Computed values

formula; case; method; remark; result
an isolated pair of neutral Zn and Au atoms; lowest electronic state found, relative to the separate atoms; scalar-relativistic ωB97M-V; not checked against measurements; "interaction energy ΔE_int at 0.8 Å 485.6 eV; interaction energy ΔE_int at 0.9 Å 297.6 eV; interaction energy ΔE_int at 1 Å 187.3 eV; interaction energy ΔE_int at 1.1 Å 119.8 eV; interaction energy ΔE_int at 1.2 Å 76.50 eV; interaction energy ΔE_int at 1.3 Å 48.56 eV"
Si(111), with one H on each top Si atom; etch step (*Si)SiCl3 + HF(g) + H2O(g) → *SiH + H2O(g) + SiCl3F(g) (HF breaking the last Si-Si back bond, with H2O as the proton's relay), 1.15 nm² cell; r2SCAN+rVV10; the saddle covers only a later part of the step; lower bound on the imaginary frequency of the first-order saddle point 141 cm⁻¹